First-principles data

formula	space group	method	elastic constant (C44) [GPa]	elastic constant (C55) [GPa]	elastic constant (C66) [GPa]	elastic constant (C15) [GPa]	elastic constant (C25) [GPa]	elastic constant (C35) [GPa]
monoclinic Ti₅Al₂	C2/m	r2SCAN	103	58.4	102	-17.0	-2.2	22.5